Simulation summary

Crystal, Symmetry, System, Functional, Shortest O-Rh distance [Å]
Rh, "Fm-3m, #225", "Ru_Rh + O_i defect complex, 108-site supercell, 1.91 Å apart, sharing no host neighbours, O beside 3 Rh", r²SCAN, 1.92